{"compound": "tetragonal In4PAsSb2", "space_group": "P-42m, no. 111", "method": "DFT-r2SCAN", "a [Å]": 6.277, "cell length c [Å]": 6.293, "ρ_calc [g/cc]": 5.416, "average nearest-neighbor distance [Å]": 2.668}
{"compound": "SrRhSb", "space_group": "P63/mmc", "method": "PET-OMAD-S (machine-learned potential)", "formation energy [eV atom⁻¹]": -0.70}